Calculated properties

H interstitial in amorphous In-Sn-Zn-O (In:Sn:Zn = 1:1:1) (150-atom sample no. 3) was studied in DFT-r2SCAN (remark: a learned potential made the glass; not checked against measurements), where its mean energy over all O sites, relative to the most stable form found (charge +1) equals 0.66 eV and its standard deviation of the energy over all O sites (charge +1) equals 0.37 eV.